DFT results

Calculations on a chlorine interstitial defect (Cl_i) in titanium aluminum nitride (TiAlN2) (I41/amd) (another low site, Cl takes a site of N and pushes that atom out, Cl next to 3 Al and 3 Ti and 5 N, host N displaced off the lattice sites, 0.10 Å from the nearest ideal N site) with r2SCAN+rVV10 on rescaled r2SCAN geometries (remark: not checked against measurements; the small cell strains the interstitial, raising its energy) yield an energy above the r2SCAN-preferred site, which has Cl next to 3 Al, 3 Ti and 5 N with host N pushed off the lattice sites, without zero-point energy of 0.04 eV.
With r2SCAN+rVV10 on rescaled r2SCAN geometries, we obtain for a bromine interstitial defect (Br_i) in dititanium nitride (P42/mnm) (another low site, Br takes a site of N and pushes that atom out, Br next to 6 Ti, host N displaced off the lattice sites, 0.04 Å from the nearest ideal N site) (remark: not checked against measurements) a relative energy E_rel with respect to the site most favoured by r2SCAN (Br with 8 Ti and 4 N neighbours, no zero-point correction) of 0.06 eV.
With r2SCAN+rVV10 on rescaled r2SCAN geometries, we obtain for a helium interstitial defect (He_i) in nickel monoaluminide (Pm-3m) (another low site, He next to 2 Ni and 4 Al, 1.43 Å from the nearest ideal Ni site) (remark: not checked against measurements) a relative energy E_rel with respect to the site most favoured by r2SCAN (He with 1 Ni and 1 Al neighbours, no zero-point correction) of 0.02 eV.